DFT results

formula & system & functional & remark & penetration barrier through the adlayer, relative to the gas-phase molecule [eV] \\
\hline
Cu(P(CH3)3)Cp adsorbed on Al-terminated θ-CuAl2(001) precovered with 6.0 C2H5 per nm² & 1.83 nm² cell & optB88-vdW//rev-vdW-DF2 & the search may have missed a lower arrangement of the layer; a rough estimate, and no saddle; the path's top lies elsewhere & 1.72 \\